Simulation summary

Within PBE, a (001)-oriented Ge2Si surface (Cmcm, No. 63) (d_slab = 16.4 Å, hydrogen termination) is found to have a VBM depth below vacuum of 4.29 eV.
A neutral In-on-La antisite defect (In_La) in La-In compound LaIn3 (Pm-3m, No. 221) (32 atoms per supercell) was studied in PBE, where its average DOS within approximately ±0.4 eV of the Fermi level equals 0.545 states/eV per atom.
A neutral Se vacancy defect (Vac_Se) (site 4 of 5) in a sheet of In4Ga2Se5S (36 atoms per supercell) was studied in PBEsol, where its geometric thickness (center to center of the outermost atoms) equals 5.327 Å, its mean outward NN displacement Δr around the defect equals -0.260 Å and its maximum atomic displacement in the host lattice equals 0.404 Å.
Within PET-OMat-S (machine-learned potential), ordered Hf0.5Ti0.5 (C2/m, No. 12) is found to have an atomic volume of 20.0 A^3/atom.
The (10-10) surface plane of thallium bismuth telluride TlBiTe2 (R-3m, No. 166) (4.0 Å slab) was studied in PBE, where its workfunction equals 4.83 eV.
A sheet of Hf2TaS5Se (Cm) (1 layer) was studied in r²SCAN, where its workfunction equals 5.13 eV.
Within PBEsol, ordered Ge0.4Si0.6 (Cm, No. 8) is found to have an atomic volume of 21.2 A^3/atom.
Within PBE, the gallium aluminum antimonide GaAl2Sb3 (P3m1, No. 156) is found to have a calculated band gap E_g of 0.37 eV.
Within MACE-MPA-0 (machine-learned potential), a Ga-on-Si substitution (Ga_Si) in low quartz (SiO2) (1/9 substitution) is found to have a substitution energy of 4.85 eV.
Within PBEsol+D3(BJ), SnSSe (C2/m, No. 12) (remark: doubtful: it includes the strain energy of another functional's geometry) is found to have a ΔE_f of -0.47 eV per atom.
Within r²SCAN, Nb substituting for Zr in alpha-Zr (P63/mmc) (1 in 36) is found to have an average DOS within approximately ±0.4 eV of the Fermi level of 1.086 states/eV per atom.
Within PBEsol, a neutral O vacancy defect (Vac_O) (next to 1 Ge, 1 Si and 1 Sn) in SnGeSi2O8 (C2/m, No. 12) (36 atoms per supercell) is found to have a mean outward NN displacement Δr around the defect of -0.049 Å and a maximum atomic displacement in the host lattice of 0.228 Å.
Within PBEsol, the (10-10) surface of HfZr2N3 (P-3m1) (5.5 Å film) is found to have a specific surface energy of 2.86 J/m^2.
A neutral P vacancy in In3GaPAs3 (R3m) (32-atom cell) was studied in PBEsol, where its mean outward NN displacement Δr around the defect equals -0.159 Å and its maximum atomic displacement in the host lattice equals 0.996 Å.
Within SevenNet-0+D3(BJ) (machine-learned potential), a sheet of BiSb3S3Te3 (Cm) (1 layer) is found to have a ΔE_f of -0.18 eV per atom.
Measurements on Ge (Fd-3m) find a surface energy of 1.06 J/m² ({111} implied). a (0001)-oriented hcp Ge surface (P6_3/mmc, No. 194) (7.5 Å slab) was studied in PBEsol, where its specific surface energy equals 0.65 J/m^2.